Computed values

interstitial O defect in the near-interface region of an amorphous HfO₂/monolayer WSe₂ stack, at a depth of 6.8 Å in amorphous HfO₂ from interface 2, bonded to 2 Hf + 1 O for q = 0 and to 3 Hf for q = -2 | TASK (remark: one site in one model; shallow levels aren't counted; its depth differs with its charge) | stable charge across the gap of monolayer WSe2: -2 e